Computed values

r2SCAN+rVV10 run on amorphous WO₃ network, reaction W-O + HF → W-F + H-O of one molecule with one W-O bond, in the product, at one 1.76 Å W–O bond picked for a low product, with the attacked W bonded to 5 O, and the leaving O to 2 W at 126° to the bond (remark: a learned potential made the glass; its cells are open ones, with large voids; the molecule falls apart with no barrier) finished: atoms-in-molecules (AIM) charge on the W undergoing attack = 3.08 e, atoms-in-molecules (AIM) net charge of the leaving oxygen = -1.32 e, Bader charge on the F atom of the molecule = -0.64 e, partial charge (Bader) on the transferred H = 0.64 e
transition-state theory on r2SCAN+rVV10 run on amorphous As₂Se₃ network, reaction As-As + HF → As-F + H-As of one molecule with one As-As bond, single 2.57 Å As–As bond, a low-TS choice, attacked As linked to 2 Se and 1 As, leaving As linked to 2 Se and 1 As at angles of 93° and 104° to the bond (remark: not checked against measurements; a learned potential made the glass; other bonds change too; may be several orders of magnitude too high; the highest of 2 saddles; rough, as the saddle's unstable mode wasn't resolved; no tunnelling or back reaction) finished: lg k at 25 °C (rate constant k in s⁻¹, reactant molecule already beside the bond) = -7.4, lg r at 25 °C (reaction frequency r per bond in s⁻¹, gas uptake equilibrated at 1 bar) = -8.4